First-principles data

According to SevenNet-0 (machine-learned potential), a two-dimensional crystal of MnPS3 has a formation energy of -0.4 eV atom⁻¹.